Simulation summary

Formula	Space group	System	Method	Result
BaCa₃Pd	Pm-3m, no. 221	neutral Ca on the Ba site, periodic cell with 35 atoms	HSE06	density of states N(E) averaged over approximately EF ± 0.4 eV 0.708 states/eV per atom
B19 VPt	Pmma	-	HSEsol	density of states N(E) averaged over approximately EF ± 0.4 eV 0.736 states/eV per atom
Pt₅CuP	P4/mmm, no. 123	neutral N interstitial defect, periodic cell with 28 atoms	PBEsol	density of states N(E) averaged over approximately EF ± 0.4 eV 0.602 states/eV per atom
Fe6GaGe	P-6m2	neutral Fe vacancy (site 2 of 2), 24-atom cell	PBEsol	density of states N(E) averaged over approximately EF ± 0.4 eV 0.831 states/eV per atom; spin polarization near the Fermi level -18.91 %; total spin magnetic moment of the cell 35.51 μB; maximum spin magnetic moment on a single atom 2.199 μB